Q: What does r2SCAN+rVV10 give for the polar Pca2₁ phase of HfO2 with 6.25 cat.% Y and compensating vacancies on 1.56% of O sites (epitaxially strained to the (001) plane of the polar phase at -2% biaxial strain, in its own lowest-energy orientation, single Hf30Y2O63 SQS)?
A: The Bader charge of Y (average) is 2.23 e, the Bader charge of Hf (average) is 2.73 e and the Bader charge of O (average) is -1.37 e.

Q: What does r2SCAN+rVV10 give for monoclinic (P21/c) Hf0.5Zr0.5O2 with Y on 6.25% of the cation sites and P on 6.25% of the cation sites (stress-free, one quasi-random Hf14Zr14Y2P2O64 cell)?
A: The Bader charge of Y (average) is 2.24 e, the Bader charge of Hf (average) is 2.72 e, the Bader charge of Zr (average) is 2.68 e, the Bader charge of P (average) is 3.86 e and the Bader charge of O (average) is -1.37 e.

Task: estimate the r2SCAN+rVV10 result for yttrium and vanadium co-doped tetragonal-phase ZrO2 (P42/nmc), at 6.25% and 6.25% of cation sites, respectively (zero pressure, one Zr28Y2V2O64 SQS).
Answer: Bader charge of Y (average) 2.27 e, Bader charge of Zr (average) 2.70 e, Bader charge of V (average) 2.32 e and Bader charge of O (average) -1.32 e

Q: What does r2SCAN+rVV10 give for polar Pca2₁ HfO2 with cation-site fractions of 3.12% Y and 3.12% P (zero pressure, one Hf30YPO64 SQS)?
A: The Bader charge of Y (average) is 2.25 e, the Bader charge of Hf (average) is 2.73 e, the Bader charge of P (average) is 3.83 e and the Bader charge of O (average) is -1.37 e.